DFT results

AlGaO₃ in R3c, +1.5% uniaxial strain along [0001] by PBEsol → avg. transverse strain ε_T -0.303 %
S₄SnTi in I-4, -3% uniaxial strain along [001] by LDA → avg. transverse strain ε_T 1.641 %
α-boron, -1.5% uniaxial strain along [1-100] by PBEsol → avg. transverse strain ε_T 0.255 %
C₂SiTa in R3m, -0.8% uniaxial strain along [1-100] by r2SCAN → avg. transverse strain ε_T 0.178 %
Ca₂IN in R-3m, -2% uniaxial strain along [11-20] by PBEsol → avg. transverse strain ε_T 0.458 %
PdNi2 in Immm, +1.5% uniaxial strain along [001] by PBE (remark: doubtful) → avg. transverse strain ε_T -0.568 %
trigonal lithium niobate, +1% uniaxial strain along [11-20] by PBEsol → avg. transverse strain ε_T -0.220 %
CaCdPb in P-62m, +1% uniaxial strain along [1-100] by PBEsol → avg. transverse strain ε_T -0.297 %
MgHgS2 in R3m, -1.6% uniaxial strain along [11-20] by LDA → avg. transverse strain ε_T 0.603 %
CoMn₂Pd in P4/mmm, +1% uniaxial strain along [001] by PBEsol → avg. transverse strain ε_T -0.370 %
FeNi₉Pt₂ in P4/mmm, +1% uniaxial strain along [001] by PBE → avg. transverse strain ε_T -0.371 %
O₄TiV in I-4m2, +3.6% uniaxial strain along [001] by PBE → avg. transverse strain ε_T -1.054 %
Bi2GaInS6 in P-6m2, -3% uniaxial strain along [0001] by PBEsol → avg. transverse strain ε_T 1.219 %
C₂SiTi in P3m1, -1% uniaxial strain along [0001] by PBE → avg. transverse strain ε_T 0.243 %
O₆RuSr₂Ta in P4/mmm, +0.75% uniaxial strain along [110] by PBEsol → avg. transverse strain ε_T -0.237 %
ordered Sn₀.₇₅Si₀.₂₅ in P-4m2, +1.6% uniaxial strain along [110] by r2SCAN → avg. transverse strain ε_T -0.486 %
B₂SiV₅ T2 phase, +1% uniaxial strain along [110] by r2SCAN → avg. transverse strain ε_T -0.212 %
MgNSbSi in P3m1, +2% uniaxial strain along [0001] by PBEsol → avg. transverse strain ε_T -0.271 %
rutile molybdenum dioxide, +3.6% uniaxial strain along [001] by PBE → avg. transverse strain ε_T -1.235 %
ordered In₁.₅Al₀.₅O₃ in R3, -0.75% uniaxial strain along [1-100] by PBEsol → avg. transverse strain ε_T 0.257 %
2H-SiC in P63mc, -3% uniaxial strain along [1-100] by PBE → avg. transverse strain ε_T 0.443 %
MoN₅Ti₄ in R-3m, +1.5% uniaxial strain along [0001] by PBEsol → avg. transverse strain ε_T -0.449 %
Zn3In2S6 in P3m1, +1.5% uniaxial strain along [1-100] by r2SCAN+D3(BJ) → avg. transverse strain ε_T -0.463 %
NaO₃Ti₂ in P-3m1, -1.2% uniaxial strain along [11-20] by PBE → avg. transverse strain ε_T 0.341 %
AlB2-type niobium diboride, -2% uniaxial strain along [0001] by PBEsol → avg. transverse strain ε_T 0.564 %
C₃Nb₃SiV in P3m1, -2% uniaxial strain along [1-100] by r2SCAN → avg. transverse strain ε_T 0.661 %
Co6PtNi in P-6m2, -1.6% uniaxial strain along [0001] by PBEsol → avg. transverse strain ε_T 0.415 %
ordered Sn₀.₂₅Si₀.₂₅Ge₀.₅ in P3m1, +2.4% uniaxial strain along [1-100] by PBE → avg. transverse strain ε_T -0.496 %
Ni3Zn2Al in P4/mmm, +1.2% uniaxial strain along [110] by PBE → avg. transverse strain ε_T -0.540 %
aluminum nitride (AlN), +0.8% uniaxial strain along [11-20] by PBEsol → avg. transverse strain ε_T -0.208 %
Cd₃Cu₂P₁₀ in R3m, +1% uniaxial strain along [1-100] by PBEsol → avg. transverse strain ε_T -0.261 %
ordered Mg₀.₅Zn₀.₅O in P3m1, -1.5% uniaxial strain along [0001] by PBEsol → avg. transverse strain ε_T 0.488 %